Computed values

We ran DFT-r2SCAN on ordered Rb0.25K0.75HgSbTe2.5Se0.5 [P1] and found that its max. principal κ$_L$ (300 K, BTE, r2SCAN) is 0.33 W/m-K.
We ran DFT-r2SCAN on double perovskite La$_2$MgGeO$_6$ (temperature: 300) and found that its max. principal κ$_L$ (300 K, BTE, r2SCAN) is 3.75 W/m-K, its direction-averaged phonon thermal conductivity of the isotopically pure crystal at 300 K from the Boltzmann transport equation with r2SCAN is 3.08 W/m-K, its r2SCAN BTE 4ph share of heat-carrying phonon scattering at T = 300 K is 16.0 %, its mean free path above which phonons carry half of the heat at 300 K (Boltzmann transport, r²SCAN) is 5.5 nm, its lattice thermal conductivity κ$_a$ at 300 K from r2SCAN BTE calculations is 2.70 W/m-K and its r2SCAN lattice thermal conductivity κ$_L$ in the b direction at 300 K from the phonon Boltzmann equation is 2.70 W/m-K.
When ScBr$_2$Cl [No. 12] (temperature: 300) is calculated with r2SCAN+rVV10, the max. principal κ$_L$ (300 K, BTE, r2SCAN) is 5.57 W/m-K, the direction-averaged phonon thermal conductivity of the isotopically pure crystal at 300 K from the Boltzmann transport equation with r2SCAN is 3.12 W/m-K, the r2SCAN BTE 4ph share of heat-carrying phonon scattering at T = 300 K is 14.6 %, the mean free path above which phonons carry half of the heat at 300 K (Boltzmann transport, r²SCAN) is 11.0 nm, the lattice thermal conductivity κ$_a$ at 300 K from r2SCAN BTE calculations is 1.05 W/m-K and the r2SCAN lattice thermal conductivity κ$_L$ in the b direction at 300 K from the phonon Boltzmann equation is 5.57 W/m-K.
When MgGa2GeN4 [I-42m] (temperature: 300) is calculated with r2SCAN+rVV10, the max. principal κ$_L$ (300 K, BTE, r2SCAN) is 95.01 W/m-K, the direction-averaged phonon thermal conductivity of the isotopically pure crystal at 300 K from the Boltzmann transport equation with r2SCAN is 102.81 W/m-K, the r2SCAN BTE 4ph share of heat-carrying phonon scattering at T = 300 K is 2.3 %, the mean free path above which phonons carry half of the heat at 300 K (Boltzmann transport, r²SCAN) is 329.6 nm, the lattice thermal conductivity κ$_a$ at 300 K from r2SCAN BTE calculations is 93.62 W/m-K and the r2SCAN lattice thermal conductivity κ$_L$ in the b direction at 300 K from the phonon Boltzmann equation is 93.62 W/m-K.
We ran DFT-r2SCAN on CdZnSb$_4$ [No. 76] (temperature: 300) and found that its max. principal κ$_L$ (300 K, BTE, r2SCAN) is 4.34 W/m-K, its direction-averaged phonon thermal conductivity of the isotopically pure crystal at 300 K from the Boltzmann transport equation with r2SCAN is 4.10 W/m-K, its r2SCAN BTE 4ph share of heat-carrying phonon scattering at T = 300 K is 9.9 %, its mean free path above which phonons carry half of the heat at 300 K (Boltzmann transport, r²SCAN) is 227.2 nm, its lattice thermal conductivity κ$_a$ at 300 K from r2SCAN BTE calculations is 4.34 W/m-K and its r2SCAN lattice thermal conductivity κ$_L$ in the b direction at 300 K from the phonon Boltzmann equation is 4.34 W/m-K.
We ran r2SCAN+rVV10 on Mg2CdZnSe4 [I-42m] and found that its max. principal κ$_L$ (300 K, BTE, r2SCAN) is 7.61 W/m-K.
When ZnBeO$_2$ [No. 122] (temperature: 300) is calculated with DFT-r2SCAN, the max. principal κ$_L$ (300 K, BTE, r2SCAN) is 28.27 W/m-K, the direction-averaged phonon thermal conductivity of the isotopically pure crystal at 300 K from the Boltzmann transport equation with r2SCAN is 28.22 W/m-K, the r2SCAN BTE 4ph share of heat-carrying phonon scattering at T = 300 K is 4.1 %, the mean free path above which phonons carry half of the heat at 300 K (Boltzmann transport, r²SCAN) is 155.7 nm, the lattice thermal conductivity κ$_a$ at 300 K from r2SCAN BTE calculations is 28.27 W/m-K and the r2SCAN lattice thermal conductivity κ$_L$ in the b direction at 300 K from the phonon Boltzmann equation is 28.27 W/m-K.
When antiferroelectric orthorhombic lead hafnate (temperature: 300) is calculated with DFT-r2SCAN, the max. principal κ$_L$ (300 K, BTE, r2SCAN) is 1.27 W/m-K, the direction-averaged phonon thermal conductivity of the isotopically pure crystal at 300 K from the Boltzmann transport equation with r2SCAN is 1.18 W/m-K, the r2SCAN BTE 4ph share of heat-carrying phonon scattering at T = 300 K is 19.6 %, the mean free path above which phonons carry half of the heat at 300 K (Boltzmann transport, r²SCAN) is 1.1 nm, the lattice thermal conductivity κ$_a$ at 300 K from r2SCAN BTE calculations is 1.10 W/m-K and the r2SCAN lattice thermal conductivity κ$_L$ in the b direction at 300 K from the phonon Boltzmann equation is 1.27 W/m-K.